Simulation summary

Q: What does rev-vdW-DF2 with HSE06 band edges give for a K dopant on a Zr site (KZr) in polar orthorhombic ZrO₂ (μ_i = μ_i(pure element) for every species) (remark: not checked against measurements)?
A: The formation energy for E_F in the middle of the band gap is 7.59 eV and the equilibrium charge state for a mid-gap Fermi level is -3 e.

Task: estimate the LAK result for interstitial H in a stack of monoclinic HfO₂(010) sandwiched between TiN(001) electrodes (1.7 angstrom from the electrode's outer atomic plane at interface no. 1, 9.4×10¹³ per square centimetre) (remark: one site in one model; includes another atom's leaving its site; includes a wider rearrangement of the stack; not checked against measurements).
Answer: formation energy at the Fermi energy of the electrode, using the H₂ molecule as the chemical potential reference -1.94 eV

Q: What does rev-vdW-DF2//r²SCAN+rVV10 give for the reaction H2 → H* + H* (on the surface's metal atoms) on W(110), with half a layer of O in threefold hollows (2×1) (1.13 nm² cell) (remark: r2SCAN+rVV10 missed its lab check on barriers)?
A: The activation barrier from the adsorbed state is 0.11 eV and the TS energy relative to separated reactants is 0.05 eV.

Q: What does ωB97M-V//ωB97X-D3(BJ) give for the gas-phase dissociation InF2I⁺ → InFI⁺ + F (remark: not checked against measurements)?
A: The E_diss at 0 K is 2.34 eV.